* Fe5CoGa6 in P2/m, double counting: fixed, kelvin: 600: r2SCAN+DMFT at 600 K with a fixed double counting, paramagnetic max. long-lived local moment m_z (DMFT, PM phase) 1.72 μB, highest DMFT-calculated instantaneous local moment along the quantization axis 2.26 μB